DFT results

* amorphous InZnO_x (In/Zn = 5/1), O atom (bonded to 5 In at 2.12 to 2.62 Å), defect-free, melt-quenched sample 4: r2SCAN meta-GGA (remark: such values missed their lab check; a learned potential made the glass) ¹⁷O quadrupolar coupling constant C_Q 3.72 MHz, asymmetry η_Q of the quadrupole coupling tensor 0.65
* amorphous 3:2:1 indium-gallium-zinc oxide, O atom (bonded to 1 In and 2 Ga at 1.87 to 2.16 Å), defect-free, melt-quenched sample 3: r2SCAN meta-GGA (remark: such values missed their lab check; a learned potential made the glass) ¹⁷O quadrupolar coupling constant C_Q 5.36 MHz, asymmetry η_Q of the quadrupole coupling tensor 0.44
* amorphous GaZnO_x (Ga/Zn = 1/1), O atom (bonded to 1 Ga and 3 Zn; 3.62 Å from the defect) at an O vacancy (charge 0; the missing O was bonded to 2 Ga and 1 Zn; nearest metals Ga at 1.2 Å, Ga at 1.7 Å, Zn at 2.7 Å, Ga at 3.1 Å and Zn at 3.3 Å): LAK on r²SCAN geometries (remark: such values missed their lab check; a learned potential made the glass) ¹⁷O quadrupolar coupling constant C_Q 3.75 MHz
* amorphous GaZnO_x (Ga/Zn = 2/1), O atom (bonded to 3 Ga at 1.88 to 1.94 Å), defect-free, melt-quenched sample 6: r2SCAN meta-GGA (remark: such values missed their lab check; a learned potential made the glass) ¹⁷O quadrupolar coupling constant C_Q 5.99 MHz, asymmetry η_Q of the quadrupole coupling tensor 0.36
* amorphous 3:1:1 indium-gallium-zinc oxide, O atom (bonded to 3 In; 2.79 Å from the defect) at an O vacancy holding one H (charge -1; as H on metal; the missing O was bonded to 2 In, 1 Ga and 1 Zn; nearest metals Zn at 2.0 Å, Ga at 2.1 Å, In at 2.3 Å, In at 2.5 Å and In at 3.2 Å): r2SCAN meta-GGA (remark: such values missed their lab check; a learned potential made the glass; it may ionize in a larger cell; metals trap two of the electrons, and in HSE06 such forms are almost never as stable as charge +1) ¹⁷O quadrupolar coupling constant C_Q 5.56 MHz, asymmetry η_Q of the quadrupole coupling tensor 0.66
* amorphous InGaO_x (In/Ga = 1/5), O atom (bonded to 1 In and 2 Ga; 3.76 Å from the defect) at an O vacancy holding one H (charge -1; as H on metal; the missing O was bonded to 1 In and 2 Ga; nearest metals Ga at 1.3 Å, Ga at 1.8 Å, In at 2.4 Å, Ga at 3.1 Å and Ga at 3.6 Å): r2SCAN meta-GGA (remark: such values missed their lab check; a learned potential made the glass; the structure isn't a minimum in HSE06; it may ionize in a larger cell; metals trap two of the electrons, and in HSE06 such forms are almost never as stable as charge +1) ¹⁷O quadrupolar coupling constant C_Q 4.47 MHz, asymmetry η_Q of the quadrupole coupling tensor 0.78
* amorphous GaZnO_x (Ga/Zn = 1/2), O atom (bonded to 1 Ga and 2 Zn; 3.35 Å from the defect) at an O vacancy holding one H (charge +1; as H on metal; the missing O was bonded to 4 Zn; nearest metals Zn at 1.7 Å, Zn at 2.0 Å, Zn at 2.2 Å, Zn at 2.7 Å and Zn at 3.2 Å): HSE06 on r²SCAN geometries (remark: such values missed their lab check; a learned potential made the glass) ¹⁷O quadrupolar coupling constant C_Q 5.43 MHz
* amorphous 2:1:1 indium-gallium-zinc oxide, O atom (neighbours Ga at 1.88 Å (which has 4 O), Ga at 2.01 Å (4 O), Zn at 2.07 Å (4 O), In at 2.24 Å (5 O); 2.52 Å from the defect) at an O vacancy (charge +2; the missing O was bonded to 2 Ga and 1 Zn; nearest metals Ga at 1.8 Å, Zn at 1.9 Å, Ga at 2.7 Å, Ga at 2.7 Å and Ga at 3.4 Å): HSE06 on r²SCAN geometries (remark: such values missed their lab check; a learned potential made the glass) ¹⁷O quadrupolar coupling constant C_Q 3.41 MHz, asymmetry η_Q of the quadrupole coupling tensor 0.58
* amorphous In-Ga-Zn oxide (In:Ga:Zn = 1:2:1), O atom (bonded to 1 In, 1 Ga and 1 Zn at 1.81 to 2.14 Å), defect-free, quenched sample 7: HSE06 on r²SCAN geometries (remark: such values missed their lab check; a learned potential made the glass) ¹⁷O quadrupolar coupling constant C_Q 5.62 MHz
* amorphous GaZnO_x (Ga/Zn = 5/1), O atom (bonded to 4 Ga; to 3 Ga without the defect; 3.12 Å from the defect) at an O vacancy (charge +2; the missing O was bonded to 3 Ga; nearest metals Ga at 1.8 Å, Ga at 2.4 Å, Ga at 2.6 Å, Ga at 2.9 Å and Ga at 3.3 Å): LAK on r²SCAN geometries (remark: such values missed their lab check; a learned potential made the glass; includes a lasting rearrangement of the glass; the sign means little, as η is near 1) ¹⁷O quadrupolar coupling constant C_Q 1.28 MHz
* amorphous 10:1:1 indium-gallium-zinc oxide, O atom (bonded to 4 In; 3.64 Å from the defect) at interstitial H (charge +1; as a hydroxyl; nearest metals In at 2.8 Å, Zn at 2.8 Å, In at 2.9 Å, Ga at 3.4 Å and In at 3.7 Å): r2SCAN meta-GGA (remark: such values missed their lab check; a learned potential made the glass; includes a lasting rearrangement of the glass) ¹⁷O quadrupolar coupling constant C_Q -1.59 MHz, asymmetry η_Q of the quadrupole coupling tensor 0.77
* amorphous 2:1:2 indium-gallium-zinc oxide, O atom (bonded to 2 In and 1 Ga; 3.24 Å from the defect) at interstitial H (charge -1; as H on metal; nearest metals In at 1.8 Å, In at 2.0 Å, Zn at 2.4 Å, Zn at 2.7 Å and In at 3.2 Å): HSE06 on r²SCAN geometries (remark: such values missed their lab check; a learned potential made the glass; usually not the lowest form at this charge) ¹⁷O quadrupolar coupling constant C_Q 5.58 MHz
* amorphous InGaO_x (In/Ga = 1/2), O atom (neighbours Ga at 1.85 Å (which has 4 O), Ga at 1.90 Å (5 O), In at 2.11 Å (5 O); 2.6 Å from the defect) at an O vacancy (charge +2; the missing O was bonded to 3 Ga; nearest metals Ga at 1.8 Å, Ga at 2.1 Å, Ga at 2.8 Å, In at 3.1 Å and Ga at 3.5 Å): HSE06 on r²SCAN geometries (remark: such values missed their lab check; a learned potential made the glass) ¹⁷O quadrupolar coupling constant C_Q 5.91 MHz, asymmetry η_Q of the quadrupole coupling tensor 0.16
* amorphous 3:1:2 indium-gallium-zinc oxide, O atom (bonded to 1 In and 2 Ga; to 2 In and 2 Ga without the defect; 2.60 Å from the defect) at an O vacancy (charge +2; the missing O was bonded to 1 In, 2 Ga and 1 Zn; nearest metals Zn at 2.2 Å, Ga at 2.3 Å, Ga at 2.4 Å, In at 2.5 Å and Zn at 3.4 Å): LAK on r²SCAN geometries (remark: such values missed their lab check; a learned potential made the glass) ¹⁷O quadrupolar coupling constant C_Q 5.21 MHz
* glassy In2O3, O atom (bonded to 4 In at 2.10 to 2.31 Å) (the lower in coupling of 2 such), defect-free, melt-quenched sample 5: HSE06 on r²SCAN geometries (remark: such values missed their lab check; a learned potential made the glass) ¹⁷O quadrupolar coupling constant C_Q 2.62 MHz
* amorphous GaZnO_x (Ga/Zn = 1/5), O atom (bonded to 4 Zn at 1.96 to 2.06 Å) (the higher in coupling of 2 such), defect-free, melt-quenched sample 5: HSE06 on r²SCAN geometries (remark: such values missed their lab check; a learned potential made the glass) ¹⁷O quadrupolar coupling constant C_Q 2.64 MHz
* amorphous InGaO_x (In/Ga = 1/1), O atom (bonded to 3 In; to 3 In and 1 Ga without the defect; 2.32 Å from the defect) at an O vacancy with one H 3.0 Å away (charge +1; as H on metal; the missing O was bonded to 2 In and 2 Ga; the metals nearest to the vacant site are In at 2.2 Å, Ga at 2.4 Å, Ga at 2.4 Å, In at 2.8 Å and Ga at 3.4 Å): r2SCAN meta-GGA (remark: such values missed their lab check; a learned potential made the glass; the sign means little, as η is near 1) ¹⁷O quadrupolar coupling constant C_Q -4.70 MHz, asymmetry η_Q of the quadrupole coupling tensor 0.98
* amorphous 5:1:3 indium-gallium-zinc oxide, O atom (bonded to 3 In; 3.98 Å from the defect) at an O vacancy holding one H (charge -1; as H on metal; the missing O was bonded to 2 In, 1 Ga and 1 Zn; nearest metals Ga at 1.8 Å, In at 2.1 Å, In at 2.2 Å, Zn at 2.2 Å and In at 3.5 Å): r2SCAN meta-GGA (remark: such values missed their lab check; a learned potential made the glass; it may ionize in a larger cell; metals trap two of the electrons, and in HSE06 such forms are almost never as stable as charge +1; the sign means little, as η is near 1) ¹⁷O quadrupolar coupling constant C_Q -4.06 MHz, asymmetry η_Q of the quadrupole coupling tensor 0.94
* amorphous 1:3:6 indium-gallium-zinc oxide, O atom (neighbours Ga at 1.90 Å (which has 5 O), Zn at 1.91 Å (3 O), Zn at 2.08 Å (5 O), In at 2.63 Å (7 O); 2.97 Å from the defect) at interstitial H (charge -1; as H on metal; nearest metals Zn at 1.6 Å, Zn at 1.8 Å, Ga at 2.5 Å, Zn at 3.1 Å and In at 3.2 Å): HSE06 on r²SCAN geometries (remark: such values missed their lab check; a learned potential made the glass; usually not the lowest form at this charge) ¹⁷O quadrupolar coupling constant C_Q -4.32 MHz, asymmetry η_Q of the quadrupole coupling tensor 0.79
* amorphous InZnO_x (In/Zn = 1/5), O atom (bonded to 1 In and 3 Zn; 2.85 Å from the defect) at an O vacancy holding two H (charge 0; as two H on metals; the missing O was bonded to 4 Zn; nearest metals Zn at 1.7 Å, Zn at 2.0 Å, Zn at 2.1 Å, Zn at 2.6 Å and In at 3.1 Å): r2SCAN meta-GGA (remark: such values missed their lab check; a learned potential made the glass) ¹⁷O quadrupolar coupling constant C_Q 1.95 MHz, asymmetry η_Q of the quadrupole coupling tensor 0.33
* amorphous 2:3:1 indium-gallium-zinc oxide, O atom (bonded to 2 In, 1 Ga and 1 Zn; 3.26 Å from the defect) at an O vacancy holding one H (charge +1; as H on metal; the missing O was bonded to 3 In and 1 Ga; nearest metals In at 2.3 Å, In at 2.4 Å, Ga at 2.4 Å, In at 2.5 Å and Ga at 2.8 Å): LAK on r²SCAN geometries (remark: such values missed their lab check; a learned potential made the glass) ¹⁷O quadrupolar coupling constant C_Q -4.42 MHz
* amorphous 2:1:3 indium-gallium-zinc oxide, O atom (bonded to 1 In and 2 Zn; 3.08 Å from the defect) at an O vacancy with one H 3.7 Å away (charge +1; as H on metal; the missing O was bonded to 3 In and 2 Zn; the metals nearest to the vacant site are Zn at 2.2 Å, In at 2.2 Å, In at 2.3 Å, In at 2.5 Å and Zn at 2.5 Å): r2SCAN meta-GGA (remark: such values missed their lab check; a learned potential made the glass) ¹⁷O quadrupolar coupling constant C_Q 3.24 MHz, asymmetry η_Q of the quadrupole coupling tensor 0.80
* amorphous InZnO_x (In/Zn = 1/2), O atom (bonded to 2 In and 2 Zn; 3.03 Å from the defect) at an O vacancy (charge +2; the missing O was bonded to 2 In and 2 Zn; nearest metals In at 2.4 Å, Zn at 2.5 Å, Zn at 2.7 Å, In at 2.8 Å and Zn at 2.9 Å): HSE06 on r²SCAN geometries (remark: such values missed their lab check; a learned potential made the glass; includes a lasting rearrangement of the glass) ¹⁷O quadrupolar coupling constant C_Q -2.78 MHz
* amorphous InGaO_x (In/Ga = 3/1), O atom (bonded to 4 In at 2.18 to 2.26 Å), defect-free, melt-quenched sample 5: r2SCAN meta-GGA (remark: such values missed their lab check; a learned potential made the glass) ¹⁷O quadrupolar coupling constant C_Q -2.71 MHz, asymmetry η_Q of the quadrupole coupling tensor 0.83